ωB97M-V//ωB97X-D3(BJ) predicts that gaseous PF2Br (name: bromodifluorophosphine) has a change in the cation's energy on relaxing from the neutral's geometry of -0.51 eV.

ωB97M-V//ωB97X-D3(BJ) gives gaseous 1-C6H12 (name: 1-hexene) a change in the cation's energy on relaxing from the neutral's geometry of -0.31 eV.

ωB97M-V//ωB97X-D3(BJ) predicts that gaseous MoCp2Cl2 (name: dichlorobis(cyclopentadienyl)molybdenum) has a change in the cation's energy on relaxing from the neutral's geometry of -0.34 eV and a change in the anion's energy on relaxing from the neutral's geometry (the anion is in loosely held pieces) of -1.44 eV.

ωB97M-V//ωB97X-D3(BJ) predicts that gaseous MgH(OEt) (name: ethoxohydridomagnesium) has a change in the cation's energy on relaxing from the neutral's geometry of -0.41 eV.

ωB97M-V//ωB97X-D3(BJ) predicts that gaseous Rh(C2H4)2 (name: bis(ethylene)rhodium) (remark: a ground state's spin is unsure) has a change in the cation's energy on relaxing from the neutral's geometry of -0.22 eV.

ωB97M-V//ωB97X-D3(BJ) gives gaseous Zr(NH2)(NMe2)2 (name: amidobis(dimethylamido)zirconium) a change in the cation's energy on relaxing from the neutral's geometry of -0.13 eV.

ωB97M-V//ωB97X-D3(BJ) predicts that gaseous Pt(cod) (name: (1,5-cyclooctadiene)platinum) has a change in the cation's energy on relaxing from the neutral's geometry of -1.75 eV and a change in the anion's energy on relaxing from the neutral's geometry of -0.01 eV.

ωB97M-V//ωB97X-D3(BJ) predicts that gaseous Nb(NtBu)F2 (name: (tert-butylimido)difluoroniobium) has a change in the cation's energy on relaxing from the neutral's geometry of -0.40 eV and a change in the anion's energy on relaxing from the neutral's geometry of -0.08 eV.

ωB97M-V//ωB97X-D3(BJ) predicts that gaseous MoCl4(OEt) (name: tetrachloro(ethoxo)molybdenum) (remark: the ion is at best metastable) has a change in the cation's energy on relaxing from the neutral's geometry of -0.34 eV.

ωB97M-V//ωB97X-D3(BJ) predicts that gaseous AsS (name: arsenic monosulfide) has a change in the cation's energy on relaxing from the neutral's geometry of -0.10 eV and a change in the anion's energy on relaxing from the neutral's geometry of -0.16 eV.

ωB97M-V//ωB97X-D3(BJ) predicts that gaseous GeH(NMe2) (name: (dimethylamido)hydridogermanium) has a change in the cation's energy on relaxing from the neutral's geometry of -0.37 eV.

ωB97M-V//ωB97X-D3(BJ) gives gaseous CH2SH (name: sulfanylmethyl radical) a change in the cation's energy on relaxing from the neutral's geometry of -0.19 eV.

ωB97M-V//ωB97X-D3(BJ) gives gaseous BMe2(OiPr) (name: isopropoxydimethylborane) a change in the cation's energy on relaxing from the neutral's geometry of -0.70 eV.

ωB97M-V//ωB97X-D3(BJ) gives gaseous SnO (name: tin monoxide) a change in the cation's energy on relaxing from the neutral's geometry of -0.38 eV and a change in the anion's energy on relaxing from the neutral's geometry of -0.07 eV.

ωB97M-V//ωB97X-D3(BJ) predicts that gaseous Se(OMe)2 (name: dimethoxoselenium) has a change in the cation's energy on relaxing from the neutral's geometry of -0.46 eV.

ωB97M-V//ωB97X-D3(BJ) gives gaseous SiCl4(PMe3) (name: tetrachloro(trimethylphosphine)silicon) a change in the cation's energy on relaxing from the neutral's geometry (the cation is in loosely held pieces) of -1.80 eV.